DFT results

Calculations on the gas-phase reaction Al(CH3CH(CH3)O)(CH3)2 + SiH(NH2)3 → AlH(CH3)2 + Si(NH2)3(OCH(CH3)2) (second reactant: a molecular model of a hydride on nitride; surface modeled: silicon nitride) with ωB97X-D3(BJ) yield a reaction entropy at 298 K and 1 bar of -11.1 J/(mol K) and a zero-point contribution to the reaction enthalpy of -4.2 kJ/mol.

With ωB97X-D3(BJ), we obtain for the gas-phase ligand exchange Pt(MeCp)(CH3)3 + Si2H6 → PtH(MeCp)(CH3)2 + CH3SiH2SiH3 a reaction entropy at 298 K and 1 bar of 16.0 J/(mol K) and a zero-point contribution to the reaction enthalpy of 3.0 kJ/mol.

With ωB97X-D3(BJ), we obtain for the homogeneous gas-phase protolytic reaction between CuCl and HI producing CuI and HCl a reaction entropy at 298 K and 1 bar of -1.4 J/(mol K) and a zero-point contribution to the reaction enthalpy of 2.8 kJ/mol.

Calculations on the gas-phase abstraction Ru(cymene)(chd) + OH → Ru(cyclo[C(CH(CH3)2)CHCHC(CH2)CHCH])(chd) + H2O (chd: 1,3-cyclohexadiene, cymene: p-cymene) with ωB97X-D3(BJ) yield a reaction entropy at 298 K and 1 bar of 7.3 J/(mol K) and a zero-point contribution to the reaction enthalpy of -2.4 kJ/mol.

With ωB97X-D3(BJ), we obtain for the gas-phase reaction RuO4 + SiF(OSiH3)3 → RuO3(OSi(OSiH3)3)F (second reactant: a molecular model of a fluoride; surface modeled: silica) (remark: a species has a lower, rearranged form) a reaction entropy at 298 K and 1 bar of -153.6 J/(mol K) and a zero-point contribution to the reaction enthalpy of 2.4 kJ/mol.

With ωB97X-D3(BJ), we obtain for the gas-phase insertion Pt(CH3)2(CO)2 + SiH2 → Pt(SiH2CH3)(CH3)(CO)2 a reaction entropy at 298 K and 1 bar of -157.2 J/(mol K) and a zero-point contribution to the reaction enthalpy of 16.3 kJ/mol.

With ωB97X-D3(BJ), we obtain for the homogeneous gas-phase protolytic reaction between GeCl4 and HI producing GeCl3I and HCl a reaction entropy at 298 K and 1 bar of 10.2 J/(mol K) and a zero-point contribution to the reaction enthalpy of 1.8 kJ/mol.

Calculations on the gas-phase reaction WF6 + SiH(NH2)3 → WHF5 + SiF(NH2)3 (second reactant: a molecular model of a hydride on nitride; surface modeled: silicon nitride) with ωB97X-D3(BJ) yield a reaction entropy at 298 K and 1 bar of 36.5 J/(mol K) and a zero-point contribution to the reaction enthalpy of -0.6 kJ/mol.